According to optB86b-vdW, a bilayer of α-In2Se3-type Al2Te3 (fourfold side down) on α-In2Se3-type Al2Te3 (fourfold side up) midway between AcBbA BcCaB and AcBbA CaAbC stacking (atomic planes listed from the bottom, A/B/C for anions and a/b/c for cations) (remark: not checked against measurements; sensitive to the choice of valence shells) has a relative stacking energy ΔE (reference: AcBbA BcCaB) of 19.49 meV per unit cell and a distance from the top atomic plane of the lower layer to the bottom atomic plane of the upper layer of 3.621 Å.